Computed values

Na2PdC2 (P-3m1), +1% biaxial strain in the (0001) plane by GGA-PBE (remark: doubtful) → hole eff. mass (directional harmonic avg.) 0.794 m_0
W5GeSi9 (Fmm2) by MACE-MPA-0 (machine-learned potential) → bulk modulus B 298 GPa